{"formula": "Cd2PbHgSTe3", "sg": "Pm", "xc": "PET-OMAD-S (machine-learned potential)", "K_0 [GPa]": 39}
{"formula": "Rb4HCl3", "sg": "Cmmm, #65", "xc": "PET-MAD-S 1.6+D3(BJ) (machine-learned potential)", "K_0 [GPa]": 16}
{"formula": "Y2Ga2AlN5", "sg": "R-3m, #166", "xc": "PET-OMat-S (machine-learned potential)", "K_0 [GPa]": 171}
{"formula": "Cd6SeTe5", "sg": "R3, #146", "xc": "MACE-MPA-0+D3(BJ) (machine-learned potential)", "K_0 [GPa]": 39}
{"formula": "ZrCuIn", "sg": "P6_3mc, #186", "xc": "HSEsol", "K_0 [GPa]": 116}
{"formula": "InSc2Al2N5", "sg": "Imm2, #44", "xc": "GGA-PBEsol", "K_0 [GPa]": 163}
{"formula": "HfTi2Ru3Al6", "sg": "Imm2, #44", "xc": "PET-MAD-S 1.6 (machine-learned potential)", "K_0 [GPa]": 163}
{"formula": "NbAg3Au", "sg": "Cm, #8", "xc": "GGA-PBEsol", "K_0 [GPa]": 153}
{"formula": "VAuAl", "sg": "P6_3/mmc, #194", "xc": "HSE", "remark": "not the ground state", "K_0 [GPa]": 125}
{"formula": "NaNbS3", "sg": "R-3, #148", "xc": "SOGGA11", "K_0 [GPa]": 37}
{"formula": "CsLiTe", "sg": "P-6m2, #187", "xc": "PET-OMAD-S (machine-learned potential)", "K_0 [GPa]": 18}
{"formula": "Rh4SiP", "sg": "R-3m, #166", "xc": "PET-OMat-S (machine-learned potential)", "K_0 [GPa]": 218}